crystal; system; method; remark; result
amorphous In-Zn mixed oxide with a molar In-to-Zn ratio of 2:1; "In atom (bonded to 6 O; 3.80 Å from the defect) at an O vacancy holding two H (charge +2; as one H on metal and a hydroxyl; the missing O was bonded to 4 In; nearest metals In at 1.9 Å, In at 2.0 Å, In at 2.4 Å, In at 2.6 Å and In at 3.3 Å)"; r2SCAN; "such values missed their lab check, which had only other elements; a learned potential made the glass; includes a lasting rearrangement of the glass; the sign means little, as η is near 1"; "¹¹⁵In quadrupole coupling C_Q (eQV_zz/h) 197 MHz; η_Q 0.93"
amorphous In-Ga mixed oxide with a molar In-to-Ga ratio of 2:1; In atom (bonded to 6 O at 2.13 to 2.48 Å), defect-free, quenched sample 6; HSE06 on r²SCAN geometries; "such values missed their lab check, which had only other elements; a learned potential made the glass"; ¹¹⁵In quadrupole coupling C_Q (eQV_zz/h) 255 MHz
amorphous In-Ga-Zn-O (In:Ga:Zn = 3:2:1); "In atom (bonded to 6 O; 3.92 Å from the defect) at interstitial H (charge -1; as H on metal; nearest metals Zn at 1.8 Å, In at 1.8 Å, In at 2.7 Å, Zn at 3.3 Å and Zn at 3.3 Å)"; LAK on r²SCAN geometries; "such values missed their lab check, which had only other elements; a learned potential made the glass; usually not the lowest form at this charge"; ¹¹⁵In quadrupole coupling C_Q (eQV_zz/h) -316 MHz
amorphous In-Zn mixed oxide with a molar In-to-Zn ratio of 5:1; "In atom (bonded to 5 O; to 6 O without the defect; 2.18 Å from the defect) at an O vacancy (charge +2; the missing O was bonded to 1 In and 2 Zn; nearest metals In at 2.2 Å, Zn at 2.3 Å, Zn at 2.5 Å, In at 3.2 Å and In at 3.7 Å)"; LAK on r²SCAN geometries; "such values missed their lab check, which had only other elements; a learned potential made the glass"; ¹¹⁵In quadrupole coupling C_Q (eQV_zz/h) 294 MHz